Calculated properties

PBEsol run on Cs₂MoCl₅ in P4/mmm (remark: not the ground state) finished: shear modulus (Hill average) = 8.44 GPa, Young's modulus (Hill average) = 20.96 GPa, elastic constant C11 = 19.81 GPa, elastic constant C12 = 2.98 GPa, elastic constant C13 = 7.58 GPa, elastic constant C33 = 67.27 GPa
PET-OMAD-S (machine-learned potential) run on CdGePAs in I2₁2₁2₁ finished: shear modulus (Hill average) = 30.10 GPa, Young's modulus (Hill average) = 78.26 GPa, Poisson's ratio (Hill average) = 0.300, longitudinal speed of sound in a polycrystal = 4.526 km/s, transverse speed of sound in a polycrystal = 2.419 km/s, elastic Debye temperature = 280.9 K
MACE-MPA-0 (machine-learned potential) run on AgMn₂GaTe₄ in I4̄2m (remark: not the ground state) finished: shear modulus (Hill average) = 12.96 GPa, Young's modulus (Hill average) = 34.95 GPa, elastic constant C11 = 48.93 GPa, elastic constant C12 = 33.19 GPa, elastic constant C13 = 33.33 GPa, elastic constant C33 = 48.26 GPa
PET-OMat-S (machine-learned potential) run on Ta3Mo5 in Im-3m finished: shear modulus (Hill average) = 77.14 GPa, Young's modulus (Hill average) = 208.1 GPa, elastic constant C11 = 372.1 GPa, elastic constant C12 = 158.6 GPa, elastic constant C44 = 61.93 GPa, Poisson's ratio (Hill average) = 0.349
PET-OMat-S (machine-learned potential) run on LaTaN₂Te in P4mm finished: shear modulus (Hill average) = 43.59 GPa, Young's modulus (Hill average) = 115.0 GPa, elastic constant C11 = 188.7 GPa, elastic constant C12 = 79.88 GPa, elastic constant C13 = 71.54 GPa, elastic constant C33 = 140.5 GPa
PET-OMAD-S (machine-learned potential) run on Hf₂TaC₂N in I4mm finished: shear modulus (Hill average) = 164.8 GPa, Young's modulus (Hill average) = 408.5 GPa, elastic constant C11 = 479.7 GPa, elastic constant C12 = 216.8 GPa, elastic constant C13 = 97.95 GPa, elastic constant C33 = 565.8 GPa
PET-OMat-S (machine-learned potential) run on Mg₂TaIn in P4/mmm finished: shear modulus (Hill average) = 57.45 GPa, Young's modulus (Hill average) = 137.7 GPa, elastic constant C11 = 136.0 GPa, elastic constant C12 = 60.07 GPa, elastic constant C13 = 39.98 GPa, elastic constant C33 = 133.9 GPa
PET-OMat-S (machine-learned potential) run on Hg₂CdZnO₄ in I4̄2m (remark: doubtful: the cell is unstable against strain in DFT) finished: shear modulus (Hill average) = 16.69 GPa, Young's modulus (Hill average) = 47.22 GPa, elastic constant C11 = 104.2 GPa, elastic constant C12 = 84.09 GPa, elastic constant C13 = 86.64 GPa, elastic constant C33 = 109.2 GPa
PET-MAD-S 1.6 (machine-learned potential) run on In₄Al₄PAs₇ in R3m finished: shear modulus (Hill average) = 31.76 GPa, Young's modulus (Hill average) = 81.64 GPa, elastic constant C11 = 111.3 GPa, elastic constant C12 = 42.60 GPa, elastic constant C13 = 34.84 GPa, elastic constant C33 = 123.0 GPa
MACE-MPA-0+D3(BJ) (machine-learned potential) run on NaLi3Cl3Br in Pm-3m finished: shear modulus (Hill average) = 23.17 GPa, Young's modulus (Hill average) = 57.47 GPa, elastic constant C11 = 70.58 GPa, elastic constant C12 = 19.97 GPa, elastic constant C44 = 21.85 GPa, highest zone-centre vibration of the computed cell = 276.6 cm⁻¹
PET-OMAD-S (machine-learned potential) run on Ge₂SSe in R3̄m finished: shear modulus (Hill average) = 34.96 GPa, Young's modulus (Hill average) = 89.06 GPa, elastic constant C11 = 110.4 GPa, elastic constant C12 = 33.53 GPa, elastic constant C13 = 53.02 GPa, elastic constant C33 = 90.83 GPa
PBEsol run on CdIn2GeAs4 in I-42m finished: shear modulus (Hill average) = 27.39 GPa, Young's modulus (Hill average) = 70.99 GPa, elastic constant C11 = 83.35 GPa, elastic constant C12 = 45.43 GPa, elastic constant C13 = 46.42 GPa, elastic constant C33 = 78.82 GPa